Simulation summary

CdBiO$_2$Br(010) surface (P2$_1$/m), 8.4 Å slab; DFT-PBEsol; E$_{vac}$ − E$_{CBM}$ 3.51 eV
ordered GaP$_{0.4}$As$_{0.6}$(100) surface (Imm2), 7.9 Å slab; DFT-r2SCAN; E$_{vac}$ − E$_{CBM}$ 3.97 eV